Simulation summary

[r2SCAN meta-GGA] TiFe3 (Cmcm): states at the Fermi level = 0.62 per eV per atom
[r2SCAN meta-GGA] CdPbRb₂ (Cmcm): formation energy = -0.26 eV/atom
[r2SCAN+rVV10] C₆H₆AgNO₂ (P2₁/c): electron mass (at 2° from a) = 4.7 m_e, electron mass (at 2° from the normal to the ab plane) = 13 m_e, electron mass (along b) = 13 m_e
[r2SCAN+SOC] CrFeV₆ (C2/m): magnetic anisotropy constant = 0.21 MJ/m³, magnetic anisotropy energy = 0.022 meV per magnetic atom
[r2SCAN+rVV10] Ba₃O₇Ru₂ (Cmmm): electrons per atom (filled shells, Ba 5p) = 5.9, band centre from the Fermi level (filled shells, Ba 5p) = -12.59 eV, electrons per atom (filled shells, Ru 4d) = 5.9, band centre from the Fermi level (filled shells, Ru 4d) = -4.10 eV, electrons per atom (filled shells, O 2p) = 5.0, band centre from the Fermi level (filled shells, O 2p) = -4.09 eV
[r2SCAN+U] Cr₄O₁₃Si₄ (P1̄): calculated band gap = 1.37 eV
[r2SCAN+rVV10] CdH₁₀N₄O₈S₂ (P1̄): energy above hull = 98 meV/atom, cohesive energy = 3.80 eV/atom, density = 2.76 g/cm³
[r2SCAN meta-GGA] CuPtS₂ (Pmna): interband ε2 (0.5 eV) = 5.4, interband ε2 (0.75 eV) = 3.7, interband ε2 (1 eV) = 1.6, interband ε2 (1.25 eV) = 3.6, interband ε2 (1.5 eV) = 5.8, interband ε2 (2 eV) = 8.7
[r2SCAN+rVV10] Cd₅Cl₁₂Hg (C2/m): electrons per atom (filled shells, Hg 5d) = 10, band centre from the valence band top (filled shells, Hg 5d) = -4.94 eV, electrons per atom (filled shells, Cd 4d) = 10, band centre from the valence band top (filled shells, Cd 4d) = -6.57 eV, electrons per atom (filled shells, Cl 3p) = 5.6, band centre from the valence band top (filled shells, Cl 3p) = -1.56 eV
[r2SCAN meta-GGA] EuIn₂Y (P4/mmm): interband ε2 (3 eV) = 9.9, interband ε2 (5 eV) = 5.1
[r2SCAN meta-GGA] CuSe₂Y (P3m1): formation energy = -1.42 eV/atom
[r2SCAN meta-GGA] BaRu₄Sn₆ (I4̄2m): elastic constant (C11) = 193 GPa, elastic constant (C12) = 57.7 GPa, elastic constant (C13) = 81.7 GPa, elastic constant (C33) = 196 GPa, elastic constant (C44) = 69.3 GPa, elastic constant (C66) = 44.2 GPa
[r2SCAN meta-GGA] Ba6AuZn2N (P21/c): formation energy = -0.36 eV/atom
[r2SCAN+rVV10] C₁₀H₁₂AgF₄N₂NbO₃ (Cmme): electrons per atom (filled shells, O 2p) = 4.9, band centre from the valence band top (filled shells, O 2p) = -4.05 eV, electrons per atom (filled shells, N 2p) = 3.6, band centre from the valence band top (filled shells, N 2p) = -5.32 eV, electrons per atom (filled shells, H 1s) = 0.6, band centre from the valence band top (filled shells, H 1s) = -6.75 eV
[r2SCAN+rVV10] BiGa (Fm3̄m): absorption of a small sphere in water (400 to 700 nm) = 4.4 μm²/μm³, absorption of a small sphere in water (700 to 1350 nm) = 1.2 μm²/μm³
[r2SCAN+U] 1T-Li₂NiO₂: formation energy = -1.71 eV/atom
[r2SCAN meta-GGA] Ba4Pd3Au (Pmm2): mean Bader basin volume (Ba) = 29.5 Å³, mean Bader basin volume (Pd) = 32.9 Å³, mean Bader basin volume (Au) = 35.0 Å³
[r2SCAN+rVV10] La₄N₃ (R3̄m): electrons outside the atoms per formula unit = 0.15
[r2SCAN meta-GGA] MgPd4Ag (Cmmm): states at the Fermi level per eV per atom of its element (Pd 4d) = 0.50, states at the Fermi level per eV per atom of its element (Ag 4d) = 0.047
[HSE06 hybrid DFT] AsBrSe (P2₁/m): calculated least direct gap = 1.64 eV, calculated band gap with spin-orbit coupling = 1.56 eV
[r2SCAN meta-GGA] SrZn2WN4 (I-42m): bulk over shear modulus = 2.45, longitudinal sound speed = 5.10 km/s, transverse sound speed = 2.62 km/s, mean sound speed = 2.94 km/s, Debye temperature = 367 K, minimum lattice thermal conductivity = 1.0 W/(m K)
[r2SCAN meta-GGA] Al₂InSr₅ (I4/mcm): elastic constant (C11) = 34.8 GPa, elastic constant (C12) = 22.2 GPa, elastic constant (C13) = 17.3 GPa, elastic constant (C33) = 35.6 GPa, elastic constant (C44) = 17.4 GPa, elastic constant (C66) = 21.1 GPa
[r2SCAN+rVV10 shifted to the HSE06 gap] C₁₈H₄Cl₄N₄S₄ (P1̄): refractive index at long wavelengths = 2.31, electronic permittivity = 5.32, birefringence at long wavelengths = 1.393, birefringence at 589 nm = 3.684, onset of direct absorption at 1 per μm = 1.97 eV, calculated onset above band gap = 0.14 eV
[r2SCAN meta-GGA] Al₃GeMg₂ (R3̄m): quadrupole coupling size (Al) = 4.01 MHz, highest NQR line (Al) = 1.16 MHz, field gradient Vzz (Ge) = -2.10 ×10²¹ V/m², field gradient's asymmetry (Ge) = 0.00, quadrupole coupling size (Ge) = 9.94 MHz, highest NQR line (Ge) = 1.66 MHz
[r2SCAN+rVV10] HIrSSe (P3m1), recoil-free γ-ray resonance absorption by iridium-193: isomer shift against Ir metal (Ir) = -0.58 mm/s
[r2SCAN meta-GGA] HfNiCu (Cmcm): colour CIELAB (L*) = 77, colour CIELAB (a*) = 0.00, colour CIELAB (b*) = -1, colour CIELAB (C*) = 1
[r2SCAN meta-GGA] Ca₆IrPt (P3̄1c): states at the Fermi level per eV per atom of its element (Ca 3d) = 0.36, states at the Fermi level per eV per atom of its element (Ir 5d) = 0.12, states at the Fermi level per eV per atom of its element (Pt 5d) = 0.053
[r2SCAN shifted to the HSE06 gap] Ba2HCl2F (P4/nmm): onset of direct absorption at 1 per μm = 5.15 eV, calculated onset above band gap = 0.28 eV, onset of direct absorption at 10 per μm = 6.02 eV, direct absorption at 589 nm = 0.00 per μm, efficiency of an ideal solar cell 0.5 μm thick by direct absorption = 0.0 %
[r2SCAN+rVV10] Ge2SiSe6 (C2/c): electron density of states mass = 0.80 m_e, effective density of conduction states at 300 K = 1.8e+19 per cm³, distance to the next conduction band = 0.20 eV, hole mass = 1.3 m_e, hole density of states mass = 1.5 m_e, effective density of valence states at 300 K = 4.6e+19 per cm³
[r2SCAN+rVV10] Ag₃Cs₂RbSb₂ (R3̄m): quadrupole coupling size (Sb) = 63.8 MHz, highest NQR line (Sb) = 19.1 MHz
[r2SCAN+rVV10] C₆H₁₀N₁₈O₂ (P1̄): energy above hull = 364 meV/atom, cohesive energy = 4.43 eV/atom, density = 1.74 g/cm³
[r2SCAN meta-GGA] CaCoGa₃ (I4mm): field gradient Vzz (Ca) = 1.69 ×10²¹ V/m², field gradient's asymmetry (Ca) = 0.07, quadrupole coupling size (Ca) = 1.66 MHz, highest NQR line (Ca) = 0.356 MHz, field gradient Vzz (Co) = 2.56 ×10²¹ V/m², field gradient's asymmetry (Co) = 0.15